Calculated properties

- Tm5S7 in C2/m, no. 12: r²SCAN density ρ 6.81 g/cm³, ΔE vs. competing phases 7 meV per atom, N(EF) 0.11 per eV per atom
- AlRh3Mg2 in Cmmm, no. 65: r²SCAN calculated electronic band gap 0.00 eV
- Cs2PbO2 in P-1: r2SCAN+rVV10 density ρ 6.04 g/cm³, ΔE vs. competing phases -15 meV per atom, cohesive energy of the solid 3.48 eV atom⁻¹
- G-phase Al16Ni7Ti6 (100) surface, without spin polarization: r²SCAN surface energy 2.12 J/m2
- Zr3HfN (010) surface in Pmn21, no. 31: r²SCAN E_ads of CO (r2SCAN) -3.56 eV
- LiNbO3-type zinc metastannate: HSE calculated electronic band gap 3.15 eV [measured: band gap = 3.4 eV]
- calcium zinc oxysulfide (CaZnOS) in P63mc, no. 186, Ag replacing Zn: the study of a defect (r2SCAN, along one configuration coordinate) full width at half height of the defect luminescence band at 300 K 0.42 eV, defect Huang-Rhys factor S 10.4
- BiSm3O6 in Ia-3, no. 206: HSE (remark: 4f levels left out) calculated direct band gap 3.52 eV
- tetragonal double perovskite barium holmium tantalate (001) surface: r²SCAN (remark: with the H2O split) H2O adsorption energy at a metal or metalloid cation site -1.59 eV, E_ads(CO) − E_ads(H2O) on a metal or metalloid ion 1.14 eV
- AlSiCN in P3m1, no. 156: GGA-PBEsol cell volume per atom 10.4 Å³ per atom
- La6As5Se in C2/m, temperature: 1800: PET-MAD, by classical dynamics mean αL (300–1800 K) from uMLIP molecular dynamics 12.1 ×10⁻⁶ K⁻¹
- Bi3Cd5O12 in R-3: r²SCAN average surface energy of the equilibrium crystal shape 0.666 J/m2, Wulff area ratio A_{hkl}/A_total for the dominant form 31 %, equilibrium morphology flatness 1.27, degree of elongation of the equilibrium particle shape 1, equilibrium morphology sphericity 0.89, 5 nm particle formation energy -0.989 eV atom⁻¹
- Pt4Ac2Ge in P21/m, no. 11: r²SCAN E_form -1.09 eV atom⁻¹
- Hf3TaC4 in P4/mmm, (110) surface: r²SCAN (remark: on (110), O next to Hf, H to C) r²SCAN co-adsorption energy of adjacent H2O fragments -1.27 eV
- Cu2GeTe2Se (100) surface in Imm2, no. 44: r²SCAN surface energy 0.37 J/m2
- Sc4SiS2 (011) surface in Cmcm, no. 63: r²SCAN work function Φ 2.73 eV
- platinum monoxide (PtO) in P42/mmc, no. 131, (001) surface: r²SCAN work function Φ 5.73 eV
- Sc2O3 in R-3c, interstitial Si: r²SCAN (remark: may include the filling of a band, with the framework broken) Si binding energy (one added atom) -5.65 eV
- ZnPd23Sb12Te12 in R3, no. 146: r²SCAN cell volume per atom 21.3 Å³ per atom
- VBaRbS4 in P21/m, no. 11: r2SCAN+rVV10 total magnetic moment per atom 0.00 μ_B/atom
- NaRh4As3 in P4/mmm, (001) surface: r²SCAN surface energy 0.50 J/m2
- CuDyOSe in P4/nmm, no. 129: a search for surface states (r2SCAN) (remark: may differ on a face or cut of like energy; 4f levels left out) calculated Eg(surface, semilocal) 1.28 eV
- Sn4Ni3Th3 (110) surface in I-43d, no. 220: RPBE hydrogen adsorption energy calculated with the RPBE functional -0.56 eV
- WNbTa in Fmm2, no. 42: GGA-PBEsol modulus of rigidity (G) 64 GPa, Young's modulus of elasticity 175 GPa [measured: WNbTa (bcc, Im-3m): Young's modulus = 316.7 GPa (film, nanoindentation)]